DFT results

Calculations on tetragonal Mo2MnRu4Sn (P4/mmm) with DFT-r2SCAN yield a net spin moment of 0.6 μB/atom.
With DFT-r2SCAN, we obtain for trigonal Li3ScSb2 (P-3m1) a net spin moment of 0.0 μB/atom.